We ran rev-vdW-DF2//r2SCAN+rVV10 on NO adsorbed on 4H-SiC(0001), with one OH on each top Si atom (coverage 1.02 per nm², intact) (remark: not checked against measurements; an idealized termination) and found that its adsorption energy, defined as E(adsorbate/surface) − E(surface) − E(free adsorbate) is -0.13 eV.

We ran r2SCAN+rVV10 on H2S adsorbed on chlorinated monoclinic HfO2(-111), with 2.3 terminal Cl and 6.9 bridging Cl per nm² (coverage 0.76 per nm², intact) (remark: not checked against measurements) and found that its adsorption energy, defined as E(adsorbate/surface) − E(surface) − E(free adsorbate) is -0.25 eV.

We ran HSE06-D3//r2SCAN+rVV10 on GeH4/AlN(10-10), clean surface (coverage 1.08 per nm², intact) (remark: not checked against measurements; at best metastable, as a reacted form is lower in r2SCAN+rVV10) and found that its adsorption energy, defined as E(adsorbate/surface) − E(surface) − E(free adsorbate) is -0.70 eV.

We ran RPBE-D3//r2SCAN+rVV10 on HCl adsorbate on a clean bixbyite In2O3(111) slab (coverage 0.56 per nm², intact) (remark: not checked against measurements; at best metastable, as a reacted form is lower in r2SCAN+rVV10) and found that its adsorption energy, defined as E(adsorbate/surface) − E(surface) − E(free adsorbate) is -0.29 eV.

We ran vdW-DF2 on Cu(acac)2 adsorbed on bare Cu(111) (coverage 0.67 per nm², intact) (remark: the same calculation in r2SCAN+rVV10 missed its lab check) and found that its adsorption energy, defined as E(adsorbate/surface) − E(surface) − E(free adsorbate) is -1.06 eV.

When CoI2 on the mixed cobalt/silicon-terminated CoSi (100) surface is calculated with rev-vdW-DF2 (remark: this method missed its lab check), the energy of adsorption (negative = exothermic) is -4.49 eV and the formation energy relative to Co(s), HI(g) and H2(g) is -3.41 eV.

We ran optB88-vdW//rev-vdW-DF2 on cyclo[C(CH2CH3)CH2CH2CHCHCH] adsorbed on Mo(110) (remark: the same calculation in rev-vdW-DF2 missed its lab check) and found that its energy of adsorption (negative = exothermic) is -2.51 eV and its reaction energy of formation from gaseous CH4 and gaseous H2 is 5.07 eV.

When the acetylacetonate species Zn(C2H5)(acac) adsorbed on the (0001) face of cobalt (acac: acetylacetonate) is calculated with rev-vdW-DF2 (remark: this method missed its lab check; a bond is so stretched that an adsorbate may be little more than its pieces; some starts fell apart, so it may be short-lived), the energy of adsorption (negative = exothermic) is -1.73 eV and the formation energy w.r.t. Zn(s) + CH4(g) + H2O(g) + H2(g) is 5.24 eV.

When pyridine adsorbed on bare rutile TiO2(110) (coverage 0.87 per nm², intact) is calculated with RPBE-D3//r2SCAN+rVV10 (remark: depends on the slab's thickness), the adsorption energy, defined as E(adsorbate/surface) − E(surface) − E(free adsorbate) is -1.35 eV.

We ran RPBE//rev-vdW-DF2 on atomic Cl adsorbed on Si-terminated tetragonal MoSi2(112) precovered with 19.4 Mo per nm² (1.24 nm² cell) (remark: the same calculation in rev-vdW-DF2 missed its lab check on clean surfaces; the surface itself rearranges; the layer rearranges into a lower form than its reference) and found that its energy of adsorption (negative = exothermic) is -4.62 eV and its ΔΔE_ads vs. clean surface (positive = weaker binding) is -1.16 eV.

When H2O adsorbed on the hydroxylated monoclinic ZrO2 (-111) surface (4.5 bridging OH/nm²) (coverage 0.75 per nm², intact) is calculated with r2SCAN+rVV10 (remark: not checked against measurements; a bond of the surface opens), the adsorption energy, defined as E(adsorbate/surface) − E(surface) − E(free adsorbate) is -1.23 eV.

We ran rev-vdW-DF2//r2SCAN+rVV10 on NH3 on GaN(10-10) where each outermost Ga holds one NH2 and each outermost N holds one H (coverage 1.01 per nm², intact) (remark: not checked against measurements) and found that its adsorption energy, defined as E(adsorbate/surface) − E(surface) − E(free adsorbate) is -0.36 eV.

When SiF2 adsorbed on Si-terminated IrSi(011) (axes b < a < c) is calculated with rev-vdW-DF2 (remark: this method missed its lab check), the energy of adsorption (negative = exothermic) is -2.83 eV and the formation energy taking HF(g), SiH4(g) and H2(g) as reference states is -3.92 eV.

We ran rev-vdW-DF2//r2SCAN+rVV10 on Co(CO)3(NO) adsorption on Si(100)-2×1 with a single H on each atom of every dimer (coverage 0.85 per nm², intact) (remark: not checked against measurements; at best metastable, as a reacted form is lower in r2SCAN+rVV10) and found that its adsorption energy, defined as E(adsorbate/surface) − E(surface) − E(free adsorbate) is -0.28 eV.

When H2O2 on CH3C-precovered Rh(111) (6.0 CH3C/nm²) (1.01 nm² cell) is calculated with rev-vdW-DF2 (remark: this method missed its lab check on clean surfaces), the energy of adsorption (negative = exothermic) is -0.69 eV.

When MeNH2 adsorbed on amorphous Al2O3 with 7.2 OH per nm² (coverage 0.90 per nm², intact) is calculated with RPA+rSE@PBEsol//r2SCAN+rVV10 (remark: not checked against measurements; one small patch, and a learned potential made the glass; the surface is metastable, as it has a lower form), the adsorption energy, defined as E(adsorbate/surface) − E(surface) − E(free adsorbate) is -1.43 eV.

We ran rev-vdW-DF2 on Cl-precovered Ru(0001) (5.9 Cl per nm²) with adsorbed CO (1.02 nm² cell) (remark: this method missed its lab check on clean surfaces) and found that its energy of adsorption (negative = exothermic) is -1.96 eV and its ΔΔE_ads vs. clean surface (positive = weaker binding) is 0.07 eV.

When CHF3 adsorbate on β-phase Si3N4(0001) with 6.0 F and 6.0 NH per nm² (coverage 0.67 per nm², intact) is calculated with HSE06-D3//r2SCAN+rVV10 (remark: not checked against measurements), the adsorption energy, defined as E(adsorbate/surface) − E(surface) − E(free adsorbate) is -0.23 eV.

When Cl2 adsorption on Ge(100)-2×1 with a single Cl on each atom of every dimer (coverage 0.78 per nm², intact) is calculated with RPBE-D3//r2SCAN+rVV10 (remark: not checked against measurements; at best metastable, as a reacted form is lower in r2SCAN+rVV10), the adsorption energy, defined as E(adsorbate/surface) − E(surface) − E(free adsorbate) is -0.13 eV.

When Sn(NMe2)4 adsorbed on hydroxylated bixbyite Y2O3(111), with 3.1 bridging OH per nm² (coverage 0.52 per nm², intact) is calculated with RPBE-D3//r2SCAN+rVV10 (remark: not checked against measurements), the adsorption energy, defined as E(adsorbate/surface) − E(surface) − E(free adsorbate) is -1.80 eV.

We ran r2SCAN+rVV10//rev-vdW-DF2 on CH3NCH2 on the Si-terminated (111) surface of NiSi2 (remark: the same calculation in rev-vdW-DF2 missed its lab check) and found that its energy of adsorption (negative = exothermic) is -1.50 eV and its formation energy taking CH4(g), NH3(g) and H2(g) as reference states is 2.00 eV.

We ran rev-vdW-DF2//r2SCAN+rVV10 on HCl adsorbed on bare zinc-blende ZnS(110) (coverage 0.82 per nm², intact) (remark: the same calculation in r2SCAN+rVV10 missed its lab check) and found that its adsorption energy, defined as E(adsorbate/surface) − E(surface) − E(free adsorbate) is -0.51 eV.

We ran r2SCAN+rVV10 on HF on hydroxylated w-ZnO(0001) with 5.6 bridge-bonded OH per nm² (coverage 0.92 per nm², intact) (remark: not checked against measurements; the slab has an unscreened polarization field; at best metastable, as a reacted form is lower in r2SCAN+rVV10) and found that its adsorption energy, defined as E(adsorbate/surface) − E(surface) − E(free adsorbate) is -0.57 eV.

When SiH(NMe2)3 adsorbed on bare TiN(100) (coverage 0.86 per nm², intact) is calculated with rev-vdW-DF2 (remark: the same calculation in r2SCAN+rVV10 missed its lab check), the adsorption energy, defined as E(adsorbate/surface) − E(surface) − E(free adsorbate) is -1.07 eV.

We ran r2SCAN+rVV10//rev-vdW-DF2 on CH3CH2CH3 on the Al-terminated (110) surface of Al3Ti (remark: the same calculation in rev-vdW-DF2 missed its lab check) and found that its energy of adsorption (negative = exothermic) is -0.26 eV and its reaction energy of formation from gaseous CH4 and gaseous H2 is 1.25 eV.

We ran r2SCAN+rVV10//rev-vdW-DF2 on Al(CH3)Cl2 adsorbed on Al/Co-terminated CoAl(110) (remark: the same calculation in rev-vdW-DF2 missed its lab check; some starts fell apart, so it may be short-lived; the slab's lower magnetic state isn't used) and found that its energy of adsorption (negative = exothermic) is -1.90 eV and its formation energy w.r.t. Al(s) + CH4(g) + HCl(g) + H2(g) is -3.44 eV.

We ran vdW-DF2 on PhSH adsorbed on W(110), with half a layer of O in threefold hollows (2×1) (coverage 0.88 per nm², intact) (remark: not checked against measurements) and found that its adsorption energy, defined as E(adsorbate/surface) − E(surface) − E(free adsorbate) is -0.86 eV.

When CF4 on hydroxylated h-La2O3(0001) (10.0 OH/nm²) (coverage 0.83 per nm², intact) is calculated with ωB97M-V//r2SCAN+rVV10 (remark: not checked against measurements; one of several forms of this termination; the surface is metastable, as it has a lower form), the adsorption energy, defined as E(adsorbate/surface) − E(surface) − E(free adsorbate) is -0.27 eV.

We ran rev-vdW-DF2 on tmeda adsorbed on Al/Ni-terminated NiAl(110) (tmeda: tetramethylethylenediamine) (remark: this method missed its lab check) and found that its energy of adsorption (negative = exothermic) is -1.45 eV and its formation energy taking CH4(g), NH3(g) and H2(g) as reference states is 4.30 eV.

When TiBr4 adsorbed on α-cristobalite SiO2(101) with 4.9 single silanols per nm² (coverage 0.61 per nm², intact) is calculated with HSE06-D3//r2SCAN+rVV10 (remark: the same calculation in r2SCAN+rVV10 missed its lab check), the adsorption energy, defined as E(adsorbate/surface) − E(surface) − E(free adsorbate) is -0.83 eV.

We ran rev-vdW-DF2 on SiCl4 on Ir(111) precovered with 0.25 ML O in fcc sites, (2×2) cell (coverage 0.98 per nm², intact) (remark: not checked against measurements; at best metastable, as a reacted form is lower in r2SCAN+rVV10) and found that its adsorption energy, defined as E(adsorbate/surface) − E(surface) − E(free adsorbate) is -0.51 eV.

When H2S adsorbed on bare diamond(100), with symmetric dimers (2×1) (coverage 0.99 per nm², intact) is calculated with r2SCAN+rVV10 (remark: this method missed its lab check; a lower magnetic state wasn't used; at best metastable, as a reacted form is lower in r2SCAN+rVV10), the adsorption energy, defined as E(adsorbate/surface) − E(surface) − E(free adsorbate) is -0.30 eV.